{"formula": "Mo₄Ta", "sg": "I4/mmm", "case": "Mn substitutional on Mo (8-fold site), 1-in-20 replacement", "xc": "BEEF-vdW", "remark": "doubtful: it includes the strain energy of another functional's geometry", "ΔE_sub [eV]": 0.7}
{"formula": "Ti₂Hf₃Ge₃", "sg": "P6₃/mcm", "case": "Bi substitutional on Ge, 1-in-12 replacement", "xc": "DFT-HSE06", "density of states within about 0.4 eV of the Fermi energy [states/eV per atom]": 0.394}
{"formula": "TaW2", "sg": "C2/m", "case": "(001) surface, 6.1 Å film", "xc": "DFT-r2SCAN", "calculated band gap [eV]": 0.0}
{"formula": "GeSi₂", "sg": "P2₁/m", "case": "(100)-oriented surface, H-terminated 11.0 Å slab", "xc": "HISS", "calculated smallest direct gap [eV]": 2.148}
{"formula": "Rh₆BaGe₄", "sg": "P6̄m2", "xc": "v2-sregTM", "density of states within about 0.4 eV of the Fermi energy [states/eV per atom]": 0.425}
{"formula": "CuNi₃", "sg": "C2/m", "case": "(010)-oriented surface, 3.7 Å thick layer", "xc": "HISS", "remark": "doubtful", "workfunction [eV]": 4.2}
{"formula": "Al₂PSb", "sg": "I4̄2d", "case": "(110)-oriented surface, 8.2 Å thick layer", "xc": "DFT-HSE06", "calculated smallest direct gap [eV]": 1.833}
{"formula": "GaHg₂CsSe₄", "sg": "I222", "case": "(001)-oriented surface, 9.1 Å thick layer", "xc": "HISS", "electron affinity (EA) [eV]": 3.4}
{"formula": "ZnZr₂Y", "sg": "P4mm", "xc": "PET-OMat-S (machine-learned potential)", "lowest ω_opt(Γ) (< 0 if imaginary) [cm-1]": 98.26}
{"formula": "Ni₂CoV₃", "sg": "P4/mmm", "case": "(110)-oriented surface, 3.5 Å thick layer", "xc": "DFT-HSE06", "remark": "doubtful: it includes the strain energy of another functional's geometry", "surface energy per unit area [J/m2]": 2.8}
{"formula": "NiRb₂S₂", "sg": "Immm", "xc": "DFT-HSE06", "calculated largest eigenvalue gap in the neighborhood of the Fermi level [eV]": 2.608, "calculated E_LUMO − E_HOMO [eV]": 2.608}
{"formula": "stannite ZnCu₂GeS₄", "sg": "I4̄2m", "case": "W substitutional on Zn, 1-in-4 replacement", "xc": "DFT (LDA)", "remark": "doubtful: it includes the strain energy of another functional's geometry", "ΔE_sub [eV]": 2.6}
{"formula": "Zn₂SrBaO₄", "sg": "Amm2", "xc": "SevenNet-0 (machine-learned potential)", "ΔEf [eV atom⁻¹]": -2.1}
{"formula": "Cd₈SSeTe₆", "sg": "Cm", "case": "neutral missing Cd atom (site 2 of 8), calculated in a cell of 32 atoms", "xc": "DFT-HSE06", "calculated largest eigenvalue gap in the neighborhood of the Fermi level [eV]": 1.589, "calculated E_LUMO − E_HOMO [eV]": 0.000}
{"formula": "Ti₂Ba₂O₅", "sg": "P4/mmm", "xc": "DFT-r2SCAN", "a-axis length [Å]": 3.972, "unit-cell parameter c [Å]": 8.173}
{"formula": "CsReF6", "sg": "R-3", "case": "(11-20) surface, 4.0 Å film", "xc": "HISS", "net spin moment [μ_B/atom]": 0.2}